Calculated properties

According to the study of adsorption in HSE06+D4 (starting from r²SCAN's structures), the (0001) surface of Sc6Hf7Ti3AsTe31 in P3m1 has an adsorption energy of COOH by HSE06+D4 of -0.88 eV, an adsorption energy of HCOO by HSE06+D4 of -0.71 eV and an adsorption energy of COOH less that of HCOO by HSE06+D4 of -0.17 eV.